{"compound": "InAs", "system": "substitutional Hf impurity at the In site, charge +1", "method": "r²SCAN", "distance from Hf to As (the 4 nearest As) [Å]": 2.59}